Simulation summary

| Crystal | Symmetry | Functional | Calculated max. energy gap near EF [eV] | Calculated HOMO-LUMO gap [eV] |
|---|---|---|---|---|
| ScAlN2 | Pm | HSE06 hybrid DFT | 4.452 | 4.452 |